DFT results

CaSe2 (C2/c) was studied in r²SCAN+rVV10, where its enthalpy of formation equals -1.46 eV/atom.
CaCrPa2O8 (Cmmm) was studied in r2SCAN, where its enthalpy of formation equals -3.25 eV/atom.
Within r2SCAN, Mg2Pd2Bi (P4/mbm) is found to have an enthalpy of formation of -0.48 eV/atom.
Ba2TaS4 (I4/mmm) was studied in r²SCAN+rVV10, where its enthalpy of formation equals -1.94 eV/atom.
Within r2SCAN, Ti4Pd3Pt (Pmmm) is found to have an enthalpy of formation of -0.60 eV/atom.
Within r2SCAN, Ca2CoGe2 (C2/m) is found to have an enthalpy of formation of -0.53 eV/atom.
skutterudite EuRu4P12 was studied in r2SCAN, where its enthalpy of formation equals -0.72 eV/atom.
Ni8Si2B (C2/m) was studied in r2SCAN, where its enthalpy of formation equals -0.33 eV/atom.
Within r2SCAN, Mg3Ag7Ga2 (I4/mmm) is found to have an enthalpy of formation of -0.12 eV/atom.
Within r2SCAN, La8CoIrPt2 (P2/m) is found to have an enthalpy of formation of -0.58 eV/atom.
PbC12N4H10Cl2 (P-1) was studied in r²SCAN+rVV10, where its enthalpy of formation equals -0.07 eV/atom.
Within r2SCAN, Mn2GaN (P63/mmc) is found to have an enthalpy of formation of -0.42 eV/atom.